The reaction O-Sn(NMe2)3* + H2O + H2O → O-Sn(NMe2)2(OH)* + HNMe2 + H2O (co-reactant's ligand exchange; following O-H* + Sn(NMe2)4 → O-Sn(NMe2)3* + HNMe2; the grafted Sn is bonded to one O of the surface) on α-cristobalite SiO2(101) with 4.9 single silanols per nm² (1.63 nm² cell) was studied in rev-vdW-DF2//r2SCAN+rVV10 (remark: not checked against measurements), where its ΔE$_{coads}$, both molecules before reaction, negative means bound equals -1.18 eV, its ΔE$_{rxn}$ from the separated reactants to the separated products equals -0.19 eV, its reaction energy for the lowest-energy site found, between separated reactants and separated products equals -0.25 eV, its reaction energy from separated reactants to adsorbed products, before desorption equals -1.49 eV and its total desorption energy of the two gaseous products equals 1.30 eV.
Within HSE06-D3(BJ)//r2SCAN+rVV10 with a ωB97M-V cluster correction, the etch step (*Ge)3GeH + HF(g) + H2O(g) → (*Ge)3GeF + H2(g) + H2O(g) (HF replacing H, with H2O as the proton's relay) on (111) surface of germanium with every outermost atom terminated by a single hydrogen atom (1.25 nm² cell) (remark: not checked against measurements) is found to have a combined adsorption energy E$_{ads}$ of both molecules in the pre-reaction complex (negative if favourable) of -0.61 eV, a ΔE (separated reactants → separated products) of -0.31 eV, a reaction energy from separated reactants to adsorbed products of -0.66 eV and a total desorption energy of the two gaseous products of 0.35 eV.
The etch step *Al + *OH + HCl(g) + H2O(g) → *Al-Cl + H2O(g) + H2O(g) (HCl turning OH into H2O, with H2O as the proton's relay) on amorphous Al2O3 with 7.2 OH per nm² (1.11 nm² cell) was studied in HSE06-D3(BJ)//r2SCAN+rVV10 (remark: not checked against measurements; one patch of a glass that a learned potential made; the surface is metastable, as it has a lower form), where its combined adsorption energy of the two reactant molecules before reaction (negative = exothermic) equals -1.41 eV.
The etch step (*N)2(*NH)SiF + HF(g) + H2O(g) → (*N)2SiF2···*NH2 + H2O(g) (HF adding across the Si-N back bond (to *NH), with H2O as the proton's relay) on β-Si3N4(0001) with 6.0 F and 6.0 NH per nm² (1.50 nm² cell) was studied in HSE06-D3(BJ)//r2SCAN+rVV10 with a CCSD(T) cluster correction (remark: not checked against measurements), where its combined adsorption energy E$_{ads}$ of both molecules in the pre-reaction complex (negative if favourable) equals -0.82 eV, its ΔE (separated reactants → separated products) equals 0.34 eV, its reaction energy from separated reactants to adsorbed products equals 0.11 eV and its desorption energy E$_{des}$ of the volatile product equals 0.23 eV.
Within rev-vdW-DF2//r2SCAN+rVV10, the etch step (*Ge)2(*SiH)SiF + HF(g) + H2O(g) → (*Ge)(*SiH)SiF2 + *GeH + H2O(g) (HF breaking the Si-Ge back bond, with H2O as the proton's relay; Ge in place of two of the site's Si neighbours) on H-terminated Si(100)-(2×1), one H per dimer atom (1.18 nm² cell) (remark: not checked against measurements) is found to have a combined adsorption energy of the two reactant molecules before reaction (negative = exothermic) of -0.78 eV, a ΔE$_{rxn}$ (separated reactants → separated products) of -0.63 eV, a reaction energy from the separated reactants to the adsorbed products, before desorption of -0.92 eV and a desorption energy of the volatile product of 0.29 eV.
Within rev-vdW-DF2//r2SCAN+rVV10, the etch step (*C)3SiF + HF(g) + H2O(g) → (*C)2SiF2 + *CH + H2O(g) (HF breaking the Si-C back bond, with H2O as the proton's relay) on (0001)-oriented 4H-SiC in which every outermost silicon atom carries one hydrogen atom (0.98 nm² cell) (remark: not checked against measurements; on the hexagonally stacked one of this polytype's two terraces) is found to have a combined adsorption energy E$_{ads}$ of both molecules in the pre-reaction complex (negative if favourable) of -0.72 eV, a ΔE (separated reactants → separated products) of 0.89 eV, a reaction energy from separated reactants to adsorbed products of 0.72 eV and a desorption energy E$_{des}$ of the volatile product of 0.16 eV.
The etch step (*Ge)2(*GeH)Si(OH) + H2O(g) + H2O(g) → (*Ge)2Si(OH)2 + *GeH2 + H2O(g) (H2O breaking the Si-Ge dimer bond, with a second H2O as the proton's relay) on hydrogen-passivated Si$_{0.5}$Ge$_{0.5}$(100)-2×1 surface with a single H bonded to every dimer atom (at the Si that starts bonded to O at 1.66, Ge at 2.39, Ge at 2.39 and Ge at 2.46 Å, whose 2.46 Å bond breaks, 1.22 nm² cell) was studied in RPBE//r2SCAN+rVV10 (remark: not checked against measurements; one random arrangement of the alloy), where its combined adsorption energy E$_{ads}$ of both molecules in the pre-reaction complex (negative if favourable) equals -0.37 eV, its ΔE (separated reactants → separated products) equals -0.31 eV, its net energy change from separated reactants to separated products at the best site located equals -0.36 eV, its reaction energy from separated reactants to adsorbed products equals -0.29 eV and its desorption energy E$_{des}$ of the volatile product equals -0.02 eV.
Within RPBE//r2SCAN+rVV10, the etch step *SnF + *O + HF(g) + HF(g) → *SnF-F + *O-H + HF(g) (HF splitting its H-F bond over SnF and O, with a second HF as the proton's relay) on fluorinated rutile SnO2(110), with 4.7 terminal F and 4.7 bridging F per nm² (1.29 nm² cell) (remark: not checked against measurements; sensitive to the slab's thickness) is found to have a combined adsorption energy E$_{ads}$ of both molecules in the pre-reaction complex (negative if favourable) of -0.10 eV.
Within ωB97M-V//r2SCAN+rVV10, the etch step *GaCl + *N + HF(g) + H2O(g) → *GaCl-F + *N-H + H2O(g) (HF splitting its H-F bond over GaCl and N, with H2O as the proton's relay) on GaN(0001), with three Cl for every four top Ga atoms (at a site where one N atom starts bonded to Ga at 1.93, Ga at 1.94, Ga at 1.95, Ga at 1.98 Å, 1.05 nm² cell) (remark: not checked against measurements; other bonds change too; the polar slab has an unscreened field) is found to have a combined adsorption energy of the two reactant molecules before reaction (negative = exothermic) of -1.28 eV.
The etch step *Hf + *OH + HF(g) + H2O(g) → *Hf-F + H2O(g) + H2O(g) (HF turning OH into H2O, with H2O as the proton's relay) on amorphous HfO2 with 6.7 OH per nm² (1.19 nm² cell) was studied in rev-vdW-DF2//r2SCAN+rVV10 (remark: not checked against measurements; one patch of a glass that a learned potential made), where its combined adsorption energy of the two reactant molecules before reaction (negative = exothermic) equals -1.54 eV, its ΔE$_{rxn}$ (separated reactants → separated products) equals -0.54 eV, its minimum ΔE$_{rxn}$ over the sites sampled (separated reactants → separated products) equals -0.72 eV and its reaction energy from the separated reactants to the adsorbed products, before desorption equals -1.56 eV.